r2SCAN with HSE06 band edges run on 8H-SiC in P63mc, C on Si's site, site 2b at 1/3 2/3 0.38, in the growth that favours it most finished: E_form (E_F at midgap) = 3.23 eV